Crystal, Case, Method, Remark, Shortest W–Mo interatomic distance [Å], QTAIM (Bader) atomic charge of the W solute [e], Solute-induced expansion normal to the boundary (relative to the clean boundary) [Å]
W at the Σ5 (210)[001] symmetric tilt grain boundary in bcc Mo, "substitutional (Mo replaced), solute loading 1.13 atoms per nm²", r2SCAN, the solute's site lies off the boundary plane, 2.71, -0.15, 0.00